At the GW (G₀W₀@r2SCAN) level, a neutral Se-site vacancy (site 3 of 3) in Zn4SSe3 in Cm (periodic cell with 32 atoms) shows a computed widest gap near the Fermi level of 2.970 eV and a computed gap between filled and empty levels of 2.970 eV.

At the HSE06 level, substitutional Be on the Ge site in ZrGeO4 in C2/c (1 out of 4) shows a computed widest gap near the Fermi level of 3.378 eV, a computed gap between filled and empty levels of 1.600 eV, a net spin moment of the cell of 2 μB and a largest spin moment on one atom of 0.688 μB.